Computed values

crystal  symmetry  functional  remark  result
TiAlN2(001) [P4/mmm] [rock salt (100)] on top of YCuO2(11-20) [P6_3/mmc]  -  r2SCAN+rVV10  -  closest atomic contact across the interface 1.99 Å; dipole-induced potential shift at the interface -0.435 eV
BeSe  P6_3/mmc, hexagonal  an estimate of the branch point (r2SCAN)  -  E_CNL − EV 0.43 eV
2D heterostructure WSe2/HfS2  -  r2SCAN+rVV10 with HSE06 band edges  this method failed a lab check: barrier for holes  valence band lineup (HfS2 measured from WSe2) -1.61 eV
GeSe(100) [Pnma] on a La2Pd2O5(111) [P4_2/m] substrate  -  r2SCAN+rVV10 with HSE06 band edges  -  valence band lineup (GeSe measured from La2Pd2O5) 1.34 eV; conduction band lineup (GeSe measured from La2Pd2O5) -0.186 eV